Simulation summary

[r2SCAN+rVV10 with HSE06 band edges] Bi2 Se3 (#12), point defect Sn_Bi, most favourable growth environment for this defect, position 4i, (x, y, z) = (0.02, 0, 0.29) (remark: further charges may be stable): defect formation enthalpy with the Fermi energy at midgap = 1.03 eV